DFT results

crystal; symmetry; functional; lattice constant a [Å]; lattice constant b [Å]; lattice constant c [Å]; density [g/cm³]; mean distance to the nearest neighbour [Å]
orthorhombic CuGeP2; Fdd2, No. 43; r2SCAN; 7.518; 7.526; 10.49; 4.433; 2.271